crystal; space group; case; method; remark; result
single Ti atom adsorbed on the Ru(0001) surface at a biaxial tensile strain of 1.5%; -; -; r²SCAN+rVV10; -; "shortest distance to an Ru atom at the most stable adsorption site 2.37 Å; height above the topmost atom of the clean surface at the most stable adsorption site 1.73 Å; atoms-in-molecules (AIM) charge at the lowest-energy site 1.11 e; size of the adatom's Hirshfeld spin moment at its lowest-energy binding site 0.00 μ_B"
gas-phase dissociative ionization e⁻ + MoF5(hmds) → MoF4(hmds) + F⁺ + 2 e⁻; -; hmds: bis(trimethylsilyl)amido; r²SCAN-D4//ωB97X-D3(BJ); not checked against measurements; thermodynamic threshold (T = 0 K) 21.33 eV
Au at the bcc Mo Σ5 (310)[001] symmetric tilt GB; -; area per solute atom of 0.78 nm²; r²SCAN; this method missed its lab check; solute segregation energy to the lowest-energy site from a substitutional site in bulk Mo (negative if bound) -0.91 eV
OH⁻ attack on a Ge(SiH3)(OH)2-SiH3 cluster representing SiGe with Ge–Si bond rupture in aqueous medium; -; explicit solvation by 2 further H2O, 1 mol dm⁻³ etchant, by an associative mechanism; r²SCAN-D4/SMD//B3LYP-D4; this method missed its lab check; Gibbs free energy of the product complex relative to the separated reactants at 25 °C -29.0 kJ/mol
Nb; Im-3m, no. 229; Pt replacing Nb at the peak of the γ-surface path for a 1/2[1-11] displacement on (110); r²SCAN; -; "Q_Bader(Pt), site nearest the fault plane -1.85 e; distance between platinum and its closest atom, for Pt on the site nearest the fault plane 2.758 Å; platinum Bader net charge away from the fault (bulk-like site) -1.88 e; distance between Pt and its closest neighboring atom, far from the fault 2.857 Å; relaxation volume at a bulk-like site far from the fault plane -4.6 Å3"
IrO2; P42/mnm, no. 136; iridium-site rhenium; RPBE on r²SCAN geometries; not checked against measurements; Re impurity formation energy, referenced to bulk Re and bulk Ir -1.75 eV
α-cristobalite SiO2(101) with 4.9 single silanols per nm²; -; reaction O-H* + V(NMe2)4 → O-V(NMe2)3* + HNMe2 (first ligand exchange), 1.63 nm² cell; rev-vdW-DF2//r²SCAN+rVV10; not checked against measurements; "pre-reaction adsorption energy, negative when bound -0.87 eV; ΔE_rxn from the separated reactants to the separated products -0.93 eV; reaction energy from separated reactants to separated products, best site found -1.19 eV; ΔE_rxn from the separated reactants to the adsorbed products, prior to desorption -1.09 eV; product desorption energy 0.16 eV"
bare GaN(10-10) surface; -; ordered monolayer of the carboxylic acid C12H22O2 (R-COOH → RCOO* + H*, R = undec-10-enyl, H* on a surface anion), packing density 2.43 molecules/nm², 2 per supercell; r²SCAN+rVV10 on rev-vdW-DF2 geometries; "this kind of calculation missed its lab check; such changes were mostly too negative"; work function shift relative to the uncoated surface, from the vacuum potential step in the absence of band bending -1.11 eV
N_Si + H near the SiO2/Si(001) interface (model 3); -; 0.8 Å into the a-SiO2 from interface 1; HSE; "one site in one model; includes a wider rearrangement of the stack; its rebonding leaves an atom further out short of a bond; not checked against measurements"; "E_b(H) at constant q = 0 (vs. free H atom, E_b > 0 means bound) 3.18 eV; E_b(H) at constant q = -1 (vs. free H atom, E_b > 0 means bound) 2.73 eV; binding energy referenced to a single H atom in vacuum (p-type limit with E_F at the Si VBM, positive for exothermic binding) 2.78 eV; binding energy E_b with respect to a free H atom (E_F at Si mid-gap, E_b > 0 if bound) 3.18 eV; energy gained on binding a free hydrogen atom when the Fermi level lies at the conduction band minimum of silicon 2.95 eV"
bare (101) surface of anatase TiO2; -; "surface Ti atom (bonded to 5 O, and to F of the adsorbate; 0.6 Å below the adsorbate-free surface's top heavy atom) beside reacted SiF4 (split into F3Si (on O and Ti) and F (on Ti)), adsorbed at an areal density of 0.86/nm²"; HSE06 ΔSCF on r²SCAN+rVV10 geometries; "its lab check passed, but had no case like this; other products may be lower; less sure, as electrons probably drifted into a level that the hole pulls down; less sure for a transition metal in a compound"; Ti 2p3/2 binding energy shift relative to the substrate peak 0.53 eV
Ta2N; P-3m1; randomly placed Ru atoms on Ta sites, 3.0 per 100 lattice sites, or 5% of the Ta sites, atoms at rest, averaged over directions; r²SCAN + Kubo-Greenwood on PBEsol geometries; -; "ρ_0 56.3 μΩ cm; residual electrical resistivity normalized by defect concentration 19 μΩ cm per % of sites"
ZrSiO4; I41/amd, no. 141; complex of oxygen-site fluorine and oxygen-site nitrogen, net charge -1, electron spin 1/2, roughly Cs local symmetry; PBEsol on HSE06 geometries; this charge is never the stable one; "summed spin population Σρ(F) 0.03 electrons; summed spin population Σρ(N) 0.00 electrons; summed spin population Σρ(O) 0.17 electrons; summed spin population Σρ(Si) 0.03 electrons; summed spin population Σρ(Zr) 0.77 electrons"
vapor-phase conversion of Al(CH3)2Cl to Al(CH3C(O)O)(CH3)Cl by protonolysis with CH3C(O)OH (byproduct CH4); -; -; ωB97M-V//ωB97X-D3(BJ); this method missed its lab check on activation energies; enthalpy barrier at 298 K with respect to the free reactants on the singlet potential energy surface -83.5 kJ/mol
reaction Al(C2H5)2(EtCp)* → Al(C2H5)2* + (EtCp)* on Al-terminated Ni2Al3(10-11); -; -; r²SCAN+rVV10//rev-vdW-DF2; "this method puts whole depositions too far uphill; an adsorbate's ring lies on the surface, and has nearly left its metal"; ΔE of reaction with adsorbates at infinite separation -0.56 eV
a 4-atom Fe cluster on Pt(111); -; lowest form found, unreacted with the surface; r²SCAN+rVV10; "this method missed its lab check; includes a change of the slab's own moment; the program warned about an electronic state"; "average adatom–adatom binding energy per atom of the cluster, isolated-adatom reference (positive = attractive) -0.04 eV; reaction energy for cluster(N) → cluster(N−1) + isolated adatom, all adsorbed -0.08 eV; formation energy per atom relative to the bulk metal 0.25 eV; binding energy per atom relative to free atoms (positive = bound) 4.64 eV; E_frag (2 + 2 atoms, fragments adsorbed) 0.09 eV"
bare TiC(100) surface; -; ordered monolayer of the thiol C12H26S (R-SH → RS* + ½ H2, R = dodecyl); rev-vdW-DF2; this kind of calculation missed its lab check; energetically most favorable coverage on a per-molecule basis (out of 3.57, 4.29 and 5.36) 3.57 molecules/nm²
wurtzite ZnO; P63mc, no. 186; complex of zinc-site lithium and zinc-site magnesium, charge 0, spin 1/2, about Cs symmetry, nucleus: O with 4 Zn at 1.95 to 1.99 Å, 3.05 Å from the atom with the most spin, mean of 2 alike; DD-PBE0 on HSE06 geometries; -; "isotropic hyperfine parameter a for ¹⁷O -3.62 MHz; anisotropic ¹⁷O hyperfine coupling constant b (A∥ = a + 2b) -8.34 MHz; ¹⁷O quadrupole coupling constant -1.00 MHz; site spin magnetisation (Voronoi-cell integration) 0.046 electrons"
ZnS; P63mc, no. 186; B4 structure, fully relaxed (pure) shear in the (0001)[1-100] system; RPBE; the same calculation in r2SCAN missed its lab check; ideal shear strength (first maximum of the true stress) 5.50 GPa
gaseous CHFBr2; -; name: dibromofluoromethane; binary-encounter-Bethe (BEB) theory on G0W0 levels//ωB97X-D3(BJ); not checked against measurements; "Maxwellian electron-impact ionization rate coefficient at T_e = 2 eV 2.6e-16 m³/s; Maxwellian electron-impact ionization rate coefficient at T_e = 3 eV 2.3e-15 m³/s; Maxwellian electron-impact ionization rate coefficient at T_e = 5 eV 1.6e-14 m³/s; Maxwellian electron-impact ionization rate coefficient at T_e = 10 eV 8e-14 m³/s"
Ga2O3 with an amorphous structure; -; "O atom (bonded to 3 Ga; 3.59 Å from the defect) (the lower in shift of 2 such) at interstitial H (charge -1; as a hydroxyl; nearest metals Ga at 2.4 Å, Ga at 2.5 Å, Ga at 2.7 Å, Ga at 2.9 Å and Ga at 3.2 Å)"; r²SCAN; "not checked against measurements; a learned potential made the glass; metals trap two of the electrons; includes a lasting rearrangement of the glass; without the cell's charged background, about 0.2 eV higher per unit of positive charge; with the core hole its sign may differ"; "O 1s BE shift (initial state only) vs. mean O BE of the defect-free film -0.56 eV; defect-induced initial-state shift in the O 1s binding energy of the same atom 0.17 eV"
uncovered (111) face of iridium; -; band of the symmetric Mo-O stretch of O bonded to Ir and Mo (one mode per cell) at the reacting site before the step MoO2Cl* → MoO2* + Cl* (earlier: MoO2Cl2 dissociates at its bond to Cl), 1.0 nm² surface cell; rev-vdW-DF2; such values missed their lab check in r2SCAN+rVV10; harmonic normal-mode frequency 787 cm⁻¹
the second intermediate in the aqueous cleavage of the Si-O bond of SiF3-OSiH3 (a cluster model of SiO2) by acid hydrolysis with H3O⁺; -; "2 further explicit waters, etchant at 1 mol/L, associative path; at this point: adduct"; ωB97M-V/SMD//B3LYP-D4; -; "Si-O WBO (bond to leaving group) 0.40; q_IAO(central Si) 2.05 e; net atomic charge of the leaving O from IAO population analysis -0.83 e"
Ti2AlN; P63/mmc; MAX-phase structure, in shear on (0001) along [1-100], other stresses relaxed; r²SCAN; -; "volumetric strain at a shear strain of 1.4% 0.0 %; volumetric strain at a shear strain of 3.5% 0.1 %; volumetric strain at a shear strain of 7% 0.4 %; volumetric strain at a shear strain of 10.5% 0.8 %; volumetric strain at a shear strain of 12.2% 1.1 %; volumetric strain at a shear strain of 12.7% 1.1 %"
surface reaction ScBr3* + H* → ScBr2* + HBr* on ScSi(010) (setting c < a < b) with a mixed Sc/Si surface termination; -; -; harmonic transition-state theory on optB88-vdW//rev-vdW-DF2; "the same calculation in rev-vdW-DF2 missed its lab check on barriers; the path's real top is probably higher; probably too high; only an estimate, as no saddle converged"; "log10 of the forward rate constant in s⁻¹ at 200 °C, per site at unit coverages -20.2; log10 of the forward rate constant in s⁻¹ at 300 °C, per site at unit coverages -14.1; log10 of the forward rate constant in s⁻¹ at 400 °C, per site at unit coverages -9.8"
5-fold site on the ScF3(100) surface; -; ligand transfer F* + BBr3 → Br* + BFBr2, which hands Br to a top Sc atom (originally bonded to 5 F), 1.62 nm² supercell; RPBE//r²SCAN+rVV10; "r2SCAN+rVV10 missed its lab check on barriers; a higher saddle may lie on the way; a lower path may exist; the saddle covers only a later part of the step; the saddle covers only part of the step"; energy barrier of the back reaction from the adsorbed products 0.79 eV
bulk BP (F-43m) in which 1.56% of the phosphorus sites are occupied by sulfur (impurity density 6.7×10²⁰ cm⁻³); -; periodic dopants in charge state q = 0, undoped lattice parameters from r2SCAN, w/o SOC; TASK on r²SCAN geometries; not checked against measurements; "Fermi level relative to the conduction band minimum in the rigid-band model of the undoped host with the same number of electrons 0.199 eV; rigid-band density of states at the Fermi level of the undoped host at the same electron concentration 4.9e+21 per eV per cm³"
SiH3SiH2SiH2 adsorbed on the silicon-terminated (112) face of tetragonal WSi2 already covered with 8.0 chlorine atoms per square nanometer; -; supercell area of 1.24 nm²; rev-vdW-DF2; "the surface itself rearranges; the layer rearranges into a lower form than its reference; the layer has a lower arrangement that the search missed; may include a further rebuilding of the surface"; "shortest Si-Si bond length at the adsorbate/surface interface 2.37 Å; length of the longest Si-H bond within the adsorbed species 1.50 Å; adsorbate Si–Si bond length 2.35 Å"
zinc-blende InP; -; complex of indium-site silicon and a vacancy on the phosphorus sublattice, most stable configuration of each charge state; DD-r²SCAN; -; "defect relaxation volume in charge state +1 at E_F = E_VBM -22.0 Å3; defect relaxation volume in charge state +1 at E_F = E_CBM -8.0 Å3; minimum dE_f/dε over defect orientations for biaxial tensile strain in the (001) plane, q = +1, E_F at the VBM 67 meV/%; maximum dE_f/dε over defect orientations for biaxial tensile strain in the (001) plane, q = +1, E_F at the VBM 132 meV/%; lowest slope of formation energy vs. tensile strain among defect orientations, uniaxial stress along [110], charge +1, Fermi level at the valence band maximum -2 meV/%; maximum strain derivative of the defect formation energy over orientations, uniaxial tension along [110], charge state +1, Fermi level at the VBM 133 meV/%"
substitutional N on the O site near the interface of SiO2 on the polar faces of GaN; -; 1.3 Å from the Ga-face GaN (0001) interface (interface 1) into the amorphous SiO2, bonded to 1 Ga + 1 Si; TASK; "one site in one model; includes a wider rearrangement of the stack; not converged with the cell's size; the same calculation in HSE06 missed its lab check"; +3/0 CTL relative to the GaN VBM 0.50 eV
ferroelectric LiNbO3; -; niobium-site bismuth; r²SCAN with HSE06 band edges; -; "0–0 transition energy for hole capture starting from charge state -2 2.68 eV; lattice relaxation energy for hole capture by the -2 charge state 0.75 eV; mean phonon energy ħω for hole capture at q = -2 79 meV; lower-bound estimate of the Huang–Rhys parameter S for hole trapping in charge state -2 9.5; classical barrier for nonradiative hole capture in charge state -2 1.24 eV; emission linewidth at 300 K for hole capture by the -2 charge state 0.60 eV"
amorphous Ta3N5; -; reaction Ta-N + H2 → Ta-H + H-N of one molecule with one Ta-N bond, at one 2.2 Å bond picked for a low transition state and for a low product, with the attacked Ta bonded to 6 N, and the leaving N to 3 Ta at angles of 94° and 172° to the bond; PBE0-D3(BJ) on r²SCAN+rVV10 geometries; a learned potential made the glass; "calculated band gap at Γ of the host cell before the molecule is added 2.97 eV; calculated cell bandgap at the Γ point with the molecule adjacent, prior to reaction 2.99 eV"
interstitial hydrogen in amorphous indium–gallium–tin–zinc oxide, In:Ga:Sn:Zn = 2:1:1:2; -; 145-atom supercell, sample 2; DD-PBE0 + transition-state theory with r²SCAN prefactors; "a learned potential made the glass; the activation energy is too high, to judge by measurements on In-Ga-Zn oxides"; "E_a from an Arrhenius fit of the defect diffusivity over 100–400 °C, charge state +1 1.29 eV; log D_0 (base 10, D_0 in cm²/s) from the Arrhenius relation D = D_0 exp(-E_a/kT), q = +1, 100 to 400 °C -1.2"